DFT results

1. monoclinic CdLi4N2 (space group C2/m), -2.4% biaxial strain parallel to (0001): r2SCAN (remark: doubtful) extinction coefficient at 589 nm 0.330
2. Nb3Ta5 (space group P4/mmm), on the lattice of V3Ta5: PBEsol (remark: doubtful) extinction coefficient at 589 nm 3.301
3. hexagonal InGeP (space group P6_3mc), -4.5% biaxial strain parallel to (11-20): PBEsol (remark: doubtful) extinction coefficient at 589 nm 5.013
4. orthorhombic CdPb3Se4 (space group Amm2), at 2 GPa: r2SCAN+rVV10 (remark: doubtful) extinction coefficient at 589 nm 1.678
5. W4IrPtNi2Al8 (space group Fmm2): PBEsol (remark: doubtful: two programs disagree under PBEsol) extinction coefficient at 589 nm 3.501
6. CdHg3MgSe5 (space group Imm2), at 1.5 GPa: HSE06 (remark: doubtful) extinction coefficient at 589 nm 0.442
7. orthorhombic Bi2SrS4 (space group Cmcm): PBEsol (remark: doubtful: two programs disagree under PBEsol) extinction coefficient at 589 nm 0.913
8. cubic Cs3SF (space group Pm-3m), fixed Rb3SF cell: GW (G0W0@r2SCAN) extinction coefficient at 589 nm 0.000
9. tetragonal Sr2Ca2AsBiO (space group I4mm), -1.5% biaxial strain parallel to (110): HSE06 (remark: doubtful) extinction coefficient at 589 nm 0.234
10. tetragonal Au3Sc2Y (space group P4/mmm): r2SCAN extinction coefficient at 589 nm 2.064, extinction coefficient at 193 nm 2.425
11. monoclinic Sb4Se2S3 (space group C2/c): rev-vdW-DF2 (remark: doubtful) extinction coefficient at 589 nm 1.882
12. As4Se2S3 (space group C2/c), -3.6% uniaxial strain along [100]: revPBE0 (remark: doubtful) extinction coefficient at 589 nm 0.002